DFT (r2SCAN) run on gallium phosphide in F-43m, No. 216, undissociated 60° dislocation, Burgers vector 1/2⟨110⟩, line along ⟨110⟩, glide plane (111), core structure: glide set, with a 5/7 ring and a single period, dipole array with cores 19 Å apart (remark: not checked against measurements) finished: shortest Ga-P bond length at the P core = 2.29 Å, length of the most extended gallium–phosphorus bond at the phosphorus core = 2.52 Å, length of the P-P bond at the P dislocation core = 2.21 Å